Simulation summary

## VSi2 (space group P6222), N trapped at a vacancy of V
PBEsol on rescaled r²SCAN geometries results
remark: not checked against measurements
log10 of the vacancy concentration per host atom required to trap 50% of the N at 100 °C: -11.9
log10 of the vacancy concentration per host atom required to trap 50% of the N at 400 °C: -7.1
log10 of the vacancy concentration per host atom required to trap 50% of the N at 800 °C: -4.9

## RuO2 (space group No. 136), N at a vacancy trap on the Ru sublattice
r²SCAN results
remark: not checked against measurements; run without spin, though r2SCAN would give the crystal moments
log10 of the vacancy concentration per host atom required to trap 50% of the N at 100 °C: -36.5
log10 of the vacancy concentration per host atom required to trap 50% of the N at 400 °C: -20.1
log10 of the vacancy concentration per host atom required to trap 50% of the N at 800 °C: -12.5